1. Ba2P (space group Fm-3m): HISS+SOC theoretical band gap 0.0 eV
2. RuTi2 (space group I4/mmm): PBEsol bulk modulus 178 GPa